{"formula": "monoclinic BaCa2Ag2", "sg": "P2_1/m, No. 11", "xc": "r2SCAN", "interband part of Im ε(ω) at a photon energy of 3 eV": 4.4, "interband part of Im ε(ω) at a photon energy of 5 eV": 2.6}
{"formula": "orthorhombic Ca8Pt2Au3", "sg": "Cmmm, No. 65", "xc": "r2SCAN", "interband part of Im ε(ω) at a photon energy of 3 eV": 3.7, "interband part of Im ε(ω) at a photon energy of 5 eV": 4.3}